Calculated properties

r2SCAN, at 300 K with vibrations predicts that FeCoB2 (I-4m2) has a V(300 K) from r2SCAN with phonon contributions of 7.94 A^3/atom.
r2SCAN, at 300 K with vibrations predicts that CaB2C14 (Fmm2) has a V(300 K) from r2SCAN with phonon contributions of 11.65 A^3/atom.
r2SCAN, at 300 K with vibrations gives ZrTi4C5 (R-3m) a V(300 K) from r2SCAN with phonon contributions of 10.84 A^3/atom.
r2SCAN, at 300 K with vibrations gives PON (P4_1) a V(300 K) from r2SCAN with phonon contributions of 12.41 A^3/atom.
r2SCAN, at 300 K with vibrations predicts that FeAl3N4 (P63mc) has a V(300 K) from r2SCAN with phonon contributions of 10.82 A^3/atom.
r2SCAN, at 300 K with vibrations gives Li3Cu2Zn4 (P-3m1) a V(300 K) from r2SCAN with phonon contributions of 13.33 A^3/atom.
r2SCAN, at 300 K with vibrations predicts that Be6SiO8 (P-42m) has a V(300 K) from r2SCAN with phonon contributions of 7.66 A^3/atom.
r2SCAN, at 300 K with vibrations predicts that ordered Ba0.5Sr0.5F2 (P4/mmm) has a V(300 K) from r2SCAN with phonon contributions of 18.31 A^3/atom.